Simulation summary

Calculations on the point defect Ruᵢ in IrO₂ in P4₂/mnm with PBEsol on r2SCAN geometries (remark: not checked against measurements) yield a dissolution energy of Ru, referenced to bulk Ru of 5.00 eV. Calculations on the gas-phase dissociative ionization e⁻ + TaPhF4 → TaF4 + Ph⁺ + 2 e⁻ with ωB97M-V//ωB97X-D3(BJ) (remark: not checked against measurements) yield an E_th (thermochemical, 0 K) of 11.59 eV.